Computed values

Formula & Symmetry & System & Theory & Result \\
\hline
FeB-type MnB & Pnma & - & DFT (PBEsol) & density of states at the Fermi energy 0.595 states/eV per atom; spin polarisation in the vicinity of the Fermi level 34.54 %; maximum spin magnetic moment on a single atom 1.693 Bohr magnetons \\
Ta3AlC2 MAX phase & - & (10-10) in-plane biaxial strain of -0.75% & SevenNet-0 (machine-learned potential) & elastic strain energy 1.343 meV per atom; mean in-plane stress σ∥ (positive = tensile) -2.157 GPa \\
Tl3AsS3 & No. 160 & P = 1.5 GPa & WC & average electron effective mass 0.25 m₀ \\
ordered In0.5Ga0.5Sb & No. 156 & - & DFT (PBEsol) & mean atomic volume 31.6 Å³/atom \\